Simulation summary

[HSE] zinc-blende GaAs [F-43m], Te on As's site next to a vacancy of Ga, charge -1, spin 1/2, about Cs symmetry, nucleus: As with 4 Ga at 2.45 to 2.48 Å, 4.06 Å from the atom with the most spin, mean of 2 alike (remark: sensitive to the k-mesh): CQ(⁷⁵As) = 13.6 MHz, EFG asymmetry parameter η = 0.56, Voronoi spin population of the atom = 0.047 electrons, integrated s spin density inside the atomic PAW sphere = 0.001 electrons, local p-channel spin population (PAW-sphere projection) = 0.028 electrons